| formula | system | method | remark | static isotropic electronic polarizability α_iso [Å3] |
|---|---|---|---|---|
| gaseous Mo(OH)3 | name: trihydroxomolybdenum | ωB97M-V without VV10//ωB97X-D3(BJ) | not checked against measurements | 8.04 |
| gaseous InMe2(CH2SiMe3) | name: dimethyl(trimethylsilylmethyl)indium | ωB97M-V without VV10//ωB97X-D3(BJ) | not checked against measurements | 20.6 |
| gaseous Ir(O)H2 | name: dihydridooxoiridium | ωB97M-V without VV10//ωB97X-D3(BJ) | not checked against measurements | 6.41 |
| gaseous TaCl4(NH2) | name: amidotetrachlorotantalum | ωB97M-V without VV10//ωB97X-D3(BJ) | not checked against measurements | 16.4 |
| gaseous RhMe(CO)4 | name: tetracarbonyl(methyl)rhodium | ωB97M-V without VV10//ωB97X-D3(BJ) | not checked against measurements | 16.3 |
| gaseous HfO | name: hafnium monoxide | ωB97M-V without VV10//ωB97X-D3(BJ) | not checked against measurements | 12.0 |
| gaseous SbCl5 | name: antimony pentachloride | ωB97M-V without VV10//ωB97X-D3(BJ) | not checked against measurements | 16.5 |
| gaseous InMe(NiPr2) | name: (diisopropylamido)(methyl)indium | ωB97M-V without VV10//ωB97X-D3(BJ) | not checked against measurements | 21.5 |
| gaseous SbOF | name: fluorooxoantimony | ωB97M-V without VV10//ωB97X-D3(BJ) | not checked against measurements | 5.83 |
| gaseous SnCpMe3 | name: (cyclopentadienyl)trimethyltin | ωB97M-V without VV10//ωB97X-D3(BJ) | not checked against measurements | 20.1 |
| gaseous TiCl2(NH2)2 | name: diamidodichlorotitanium | ωB97M-V without VV10//ωB97X-D3(BJ) | not checked against measurements | 12.7 |
| gaseous PH | name: phosphorus monohydride | ωB97M-V without VV10//ωB97X-D3(BJ) | not checked against measurements | 4.28 |